First-principles data

When CH_ad → C_ad + H_ad on the (321) surface of Mo is calculated with harmonic transition-state theory on r2SCAN+rVV10//rev-vdW-DF2 (remark: the same calculation in rev-vdW-DF2 missed its lab check on barriers), the log10 k_fwd (s⁻¹) at 200 °C is 5.8, the log10 k_fwd (s⁻¹) at 300 °C is 7.1, the log10 k_fwd (s⁻¹) at 400 °C is 8.0 and the log10 of the backward rate constant in site⁻¹ s⁻¹ at 300 °C and unit coverages is 4.4.
When the dissociation of MoO(H2O)(NH)* into MoO(NH)* and H2O* on Mo/N-terminated β-Mo2N(001) is calculated with harmonic transition-state theory on RPBE//rev-vdW-DF2, the log10 k_fwd (s⁻¹) at 200 °C is 9.0, the log10 k_fwd (s⁻¹) at 300 °C is 9.8, the log10 k_fwd (s⁻¹) at 400 °C is 10.4 and the log10 of the backward rate constant in site⁻¹ s⁻¹ at 300 °C and unit coverages is 9.8.